When vanadium monoboride (010) [Cmcm]/tungsten carbide (10-10) [P-6m2] is calculated with r²SCAN+rVV10, the work of separation is 7.05 J/m^2, the shortest nearest-neighbor distance across the interface is 2.12 angstrom and the work function difference (film minus the substrate) is -1.11 eV.
When erbium(0001) [P63/mmc]/diyttrium carbide (0001) [R-3m] is calculated with r²SCAN+rVV10, the work of separation is 2.19 J/m^2, the shortest nearest-neighbor distance across the interface is 3.80 angstrom and the work function difference (film minus the substrate) is -0.677 eV.
When indium(110) [I4/mmm]/KErTe2(11-20) [R-3m], lattice match 4 is calculated with r²SCAN+rVV10 (remark: this method failed a lab check: work of separation), the work of separation is 0.547 J/m^2.
We ran r²SCAN+rVV10 on PaAs2(001) [P4/nmm]/copper(100) [Fm-3m] and found that its work of separation is 2.14 J/m^2, its shortest nearest-neighbor distance across the interface is 2.29 angstrom and its work function difference (film minus the substrate) is 0.0417 eV.
We ran r²SCAN+rVV10 on molybdenum disulfide (0001) [R3m]/magnesium fluoride (101) [P42/mnm] and found that its work of separation is 0.290 J/m^2, its shortest nearest-neighbor distance across the interface is 2.99 angstrom and its interface dipole Δ is -0.0952 eV.
When R-3 Pd20Te7(01-12) on P-4m2 HgCdTe2(100) [zincblende (110)] is calculated with r²SCAN+rVV10 (remark: this method failed a lab check: work of separation), the work of separation is 1.22 J/m^2.
We ran r²SCAN+rVV10 on magnesium(10-10) [P63/mmc]/titanium hydride (101) [I4/mmm] and found that its work of separation is 1.65 J/m^2, its shortest nearest-neighbor distance across the interface is 1.96 angstrom and its work function difference (film minus the substrate) is -0.488 eV.
When titanium disilicide (010) [Cmcm]/zinc oxide (10-10) [P63mc] is calculated with r²SCAN+rVV10 (remark: this method failed a lab check: work of separation), the work of separation is 2.07 J/m^2.
When YNi2(111) [Fd-3m]/germanium dioxide (101) [P42/mnm] is calculated with r²SCAN+rVV10 (remark: this method failed a lab check: work of separation), the work of separation is 4.55 J/m^2.
When P42/mnm SnO2(100) on Pm-3m SrTiO3(100), fit 2 is calculated with r²SCAN+rVV10, the work of separation is 1.08 J/m^2, the shortest nearest-neighbor distance across the interface is 2.01 angstrom and the interface dipole Δ is 0.962 eV.
We ran r²SCAN+rVV10 on cesium tellurium bromide (100) [Fm-3m]/Bi2GeO5(100) [Cmc21] and found that its work of separation is 0.179 J/m^2, its shortest nearest-neighbor distance across the interface is 2.89 angstrom and its interface dipole Δ is -0.253 eV.
When the corundum-structured alumina(0001)/cadmium(0001) interface is calculated with r²SCAN+rVV10 (remark: this method failed a lab check: a work of adhesion's change between two substrates), the work of separation is 0.810 J/m^2.